Q: What does B3LYP give for Al₆PAs₂Sb₃ [Cm, monoclinic]?
A: The theoretical lowest direct bandgap is 1.826 eV.

Task: estimate the HSE06 result for Pb₂Sc₂O₅ [P4/mmm, tetragonal].
Answer: theoretical lowest direct bandgap 1.751 eV and directionally averaged hole effective mass (harmonic mean) 0.698 mₑ

Task: estimate the r²SCAN result for MnHgTe2 [R-3m] (spins up-up-down-down) (remark: doubtful).
Answer: relative total energy (ferromagnetic start = 0) 100.8 meV per Mn atom

Task: estimate the LDA result for Mn₂CoAl₃ [P4/mmm, tetragonal] (remark: doubtful: it relaxed to a cell whose proportions differ from the given one's by over 8%).
Answer: density of states N(E) averaged over approximately E_F ± 0.2 eV 0.691 states/eV per atom, spin polarisation of the electronic states near the Fermi level -59.67 %, highest spin magnetic moment among all atomic sites 1.711 Bohr magnetons, magnetocrystalline anisotropy energy (positive for an easy axis) 0.104 meV per atom, E_MCA/V (easy axis positive) 1.430 MJ/m³ and orbital magnetic moment of the most magnetic element 0.060 Bohr magnetons

Q: What does EV93 give for ZrAuIn [P4̄3m, cubic]?
A: The theoretical E_g is 0.00 eV.

Task: estimate the RPA@r2SCAN result for SnGe₃C₂ [P3m1, trigonal].
Answer: ΔE_f 0.59 eV atom⁻¹

Q: What does GGA-PBEsol give for ScTiPbN [P3̄m1, trigonal] (P3̄m1-type order, 0% pairs of dissimilar atoms)?
A: The mean atomic volume is 15.9 Å³ per atom.

Q: What does r²SCAN give for Hf₂NiSi₂ [C2/m, monoclinic]?
A: The mean atomic volume is 15.5 Å³ per atom.

Task: estimate the r²SCAN result for SrAsH [R3m].
Answer: onset energy of strong light absorption (abs. coeff. 10/μm) 2.199 eV, reflectance R at λ = 589 nm 28.63 %, RI at 589 nm 3.272, k at 589 nm 0.297, RI at 193 nm 1.905 and k at 193 nm 1.899

Task: estimate the MS-PBEl result for TaS₂ [Pa3̄, cubic].
Answer: theoretical E_g 0.00 eV

Q: What does HSE06 give for BaSrCl₄ [P4/mmm, tetragonal] (+2.4% (110) biaxial strain)?
A: The mean atomic volume is 31.9 Å³ per atom.

Task: estimate the SevenNet-l3i5 (machine-learned potential) result for Sr₂RhZn [P2₁/m, monoclinic].
Answer: mean atomic volume 28.9 Å³ per atom

Q: What does PET-OMAD-S (machine-learned potential) give for Sr₃PtAl₂InSb₂ [Amm2, orthorhombic]?
A: The ΔE_f is -0.74 eV atom⁻¹.

Task: estimate the vdW-DF2 result for TiMo₃V₂N₆ [P3m1, trigonal].
Answer: density of states N(E) averaged over approximately E_F ± 0.4 eV 0.560 states/eV per atom

Task: estimate the PET-OMat-S (machine-learned potential) result for Ti₃WAlCo [Amm2, orthorhombic].
Answer: mean atomic volume 15.2 Å³ per atom

Q: What does GGA-PBEsol give for Y₃HfO [Pm3̄m, cubic]?
A: The mean atomic volume is 21.5 Å³ per atom.